According to r2SCAN molecular dynamics, the recoil ejection of SiF from the surface of Si(110) with an on-top H monolayer (one per top Si) in which F replaces H at an areal density of 0.8 nm⁻² (kick along the outward normal to the group SiF as a whole, which has 3 Si-Si bonds to the surface and whose Si lies 1.31 Å below the highest atom, 1.25 nm² cell at 0 K, one trajectory after a recoil of 10.1 eV) has a potential energy change ΔV at 8.34 fs along the trajectory of 0.94 eV, a potential energy change ΔV at 17.1 fs along the trajectory of 2.55 eV, a potential energy change ΔV at 27.6 fs along the trajectory of 4.39 eV, a potential energy change ΔV at 39.6 fs along the trajectory of 5.72 eV, a potential energy change ΔV at 53.1 fs along the trajectory of 6.40 eV and a potential energy change ΔV at 71.1 fs along the trajectory of 7.10 eV.